DFT results

According to rev-vdW-DF2, Se3Br2 (C2/m) has a volume per atom of 33.2 Å^3/atom.
At the r2SCAN level, TiMo2Al (P42/mmc) shows a volume per atom of 15.4 Å^3/atom.